Simulation summary

| compound | symmetry | system | functional | result | observed |
|---|---|---|---|---|---|
| Gd2Ga9 | P-62m | - | r2SCAN meta-GGA | largest local moment 7.13 μ_B; volume magnetization μ_0M 0.00 T; spin polarization ratio at the Fermi energy (absolute value) 0.0 %; energy of the lowest non-ferromagnetic order relative to the ferromagnetic state -24.5 meV per magnetic atom | - |
| CsWOF5 | Imm2 | - | DD-r2SCANH with spin-orbit coupling | theoretical bandgap energy 9.70 eV | - |
| Hf₃GeO₈ | Pca2₁, #29 | - | HSE06 hybrid DFT | formation enthalpy -3.11 eV per atom | - |
| RhRu₂V | Cmcm, #63 | nonmagnetic calculation | r2SCAN meta-GGA | shear modulus of elasticity 131 GPa; Young's modulus 340 GPa | - |
| Lu7Ni2Te2 | Imm2 | - | r2SCAN meta-GGA | density 9.90 g/cm³; energy above the convex hull of competing phases -16 meV atom⁻¹; cohesive energy 4.72 eV per atom; electronic DOS g(E_F) 0.68 per eV per atom | - |
| zincblende MnO | - | transition: Néel | r2SCAN linear response | θ_CW (linear response) -1356 K; magnon bandwidth from linear-response theory 78 meV; spin-wave velocity v_sw from linear-response theory 26.7 km/s | MnO (fcc, Fm-3m): Curie-Weiss temperature -610 K |
| Cs2AuP7 | P1 | - | r2SCAN+rVV10 | volume 32.4 Å³ per atom | - |
| ZnRbAs | P6₃/mmc, #194 | - | DFT (PBE) | theoretical min. direct gap 0.16 eV | - |
| Li2AgFeCl6 | R-3 | - | r2SCAN+U | net spin moment 0.00 μB/atom | - |
| CdRbSb | P4/nmm, #129 | - | r2SCAN+rVV10 | density 5.27 g/cm³; energy above the convex hull of competing phases -102 meV atom⁻¹; cohesive energy 2.16 eV per atom | - |
| N₂H₄Se₆Br₄ | P1̄, #2 | - | r2SCAN+D4 | volume 22.1 Å³ per atom | - |
| MoHfBa₂O₆ | I4/mmm, #139 | - | r2SCAN+U | volume 14.1 Å³ per atom | - |
| α-AlF3 | R-3c | - | r2SCAN meta-GGA | formation enthalpy -3.86 eV per atom | formation enthalpy -1504.1 kJ/mol (hexagonal, 298 K) |
| AlKSi₂S₆ | P1, #1 | - | r2SCAN meta-GGA | density 2.25 g/cm³; energy above the convex hull of competing phases 11 meV atom⁻¹; cohesive energy 4.23 eV per atom | - |
| SbBr₄Cl | P1̄, #2 | - | HSE06 hybrid DFT | theoretical min. direct gap 1.91 eV | - |
| CrMn2AlB4 | Pmmm | - | DFT (PBEsol) | volume 8.3 Å³ per atom | - |